Q: What does r2SCAN give for Ba6ON2F3 (C2/m)?
A: The average partial charge on barium by Bader partitioning is 1.32 e, the average partial charge on oxygen by Bader partitioning is -1.49 e, the average partial charge on nitrogen by Bader partitioning is -1.87 e and the average partial charge on fluorine by Bader partitioning is -0.91 e.

Task: estimate the r2SCAN result for Rh1 Ru3 Y2 (R-3m).
Answer: interband part of Im ε(ω) at a photon energy of 0.5 eV 82, interband part of Im ε(ω) at a photon energy of 0.75 eV 60, interband part of Im ε(ω) at a photon energy of 1 eV 53, interband part of Im ε(ω) at a photon energy of 1.25 eV 54, interband part of Im ε(ω) at a photon energy of 1.5 eV 61 and interband part of Im ε(ω) at a photon energy of 2 eV 34